Calculated properties

Ba2Rh2Zn (space group Immm) by DFT-r2SCAN → mean imaginary dielectric constant ε₂ due to interband transitions at wavelengths of 800 to 2500 nm 24
MnV2Se2S2 (space group C2/m) by DFT-r2SCAN → effective mass m_n* for electrons 2° away from the c axis 0.88 mₑ, electron mass in a direction 2° away from the perpendicular to the b–c plane 2.1 mₑ, b-axis electron effective mass 5.8 mₑ
Ta2FeCoRh2Zn2 (space group P-4m2) by DFT-r2SCAN → interband contribution to ε_2 at 0.5 eV 32, interband contribution to ε_2 at 0.75 eV 34, interband contribution to ε_2 at 1 eV 24, interband contribution to ε_2 at 1.25 eV 23, interband contribution to ε_2 at 1.5 eV 21, interband contribution to ε_2 at 2 eV 23
Tl2AgBrCl3 (space group Amm2) by r2SCAN+rVV10 shifted to the HSE06 gap → long-wavelength limit of the optical refractive index n_∞ 2.40, ion-clamped dielectric constant 5.74, index of refraction at 589 nm 2.14, long-wavelength birefringence 0.639, birefringence at 589 nm 0.234, photon energy at which the direct absorption coefficient reaches 1 μm⁻¹ 1.16 eV